Calculated properties

formula  symmetry  functional  C33 [GPa]  C44 [GPa]
tetragonal Sr₂HfNbO₆  P4/mmm  DFT-PBEsol  366.0  68.17